formula  symmetry  case  method  result
VUKO₆  P2₁/c, No. 14  -  r2SCAN meta-GGA  bulk modulus B0 37 GPa
InScSe₂  P6₃/mmc, No. 194  -  r²SCAN+rVV10  ρ 5.30 g/cm3; energy relative to competing phases 32 meV per atom; cohesive energy (E_coh) 4.43 eV/atom
Ga₃InO₆  R3m, No. 160  -  HSE06+D3  cell volume per atom 10.6 A^3/atom
ZnLiGe₃N₅  P2₁, No. 4  -  HSE06 hybrid DFT  theoretical band gap 3.36 eV
Rb₂SiBr₄  P2₁/m, No. 11  -  r2SCAN meta-GGA  cell volume per atom 36.3 A^3/atom
ZnBeSe2  Pmc21  -  HSE06 hybrid DFT  theoretical Eg^dir 3.52 eV; theoretical band gap with SOC 3.42 eV
Be2GaSi2N5  P21  (101) surface  r2SCAN meta-GGA  surface energy 2.04 J/m^2
Al₁₇CuBa₇Se₃₂  P1, No. 1  -  r2SCAN meta-GGA  ΔEf -1.39 eV/atom